At the r2SCAN, with polar phonons by Feynman's polaron level, orthorhombic MgZn2O3 [No. 44] shows an effective mass of the large electron polaron of 0.325 m_e and a hole large-polaron effective mass of 2.340 m_e.
According to FDTD, cubic SrMoO3 (wavelength: 1064, diameter: 100, height: 30) has a Q_abs(λ = 1064 nm) of 0.47, a disk resonance wavelength λ_res of 877 nm and an on-resonance absorption efficiency factor of the disc of 6.32.
According to r²SCAN, CsSiI3 [R3m] has a V/N of 43.4 A^3/atom.
At the r²SCAN level, rocksalt MgO shows a ΔE_f of -2.97 eV atom⁻¹. As measured, MgO (Fm-3m) has a formation enthalpy of -601.6 kJ/mol.
According to r2SCAN+rVV10, cubic RbK2Bi [No. 225] has a ΔE_f of -0.52 eV atom⁻¹.
According to HSE06, CsGeI3 [R3m] has a chain-to-chain alternation penalty (X, HSE06) of 0.29 eV/Å², an along-chain alternation penalty (X, HSE06) of 6.1 eV/Å² and a smallest HSE06 force constant for octahedral tilting of 0.01 eV/Å² for each anion that moves.
According to r²SCAN, Pb3Bi [Pm-3m] has a V/N of 31.5 A^3/atom.
At the r²SCAN level, In2GaP3 [Imm2] (gap: name G₀W₀ from r²SCAN gap 1.662 direct_gap 1.662, wavelength: 589) shows a linear absorption coefficient at a wavelength of 589 nm of 3.44 per μm and a computed Kane energy E_P of the lowest direct interband transition of 4.24 eV.
According to DD-r2SCANH with spin-orbit coupling, zinc-blende GaP [F-43m] has an offset of the lowest direct gap above the band gap computed with DD-r²SCANH of 0.58 eV.
According to r²SCAN, orthorhombic LiGaSiO4 [No. 74] has a density ρ of 4.54 g cm⁻³ and a cohesive energy of 5.42 eV atom⁻¹.
At the HSE06 level, an O dopant on a N site in trigonal GaAlN2 [No. 156] shows a donor level below the CBM (HSE06) of 0.08 eV, an acceptor transition level of the defect above the valence band maximum (HSE06) of 4.14 eV and an ionisation energy of the defect's deepest level with respect to the nearer band edge (HSE06) of 0.08 eV.
At the r²SCAN level, cubic perovskite NaMoO3 (remark: the magnetic order is undecided) shows a largest local moment of 0.09 μ_B, a saturation magnetic polarisation J_s of 0.03 T, a magnitude of the spin polarisation of the Fermi-level density of states of 5 % and a lowest energy among non-FM spin configurations, referenced to FM of 1 meV per magnetic atom.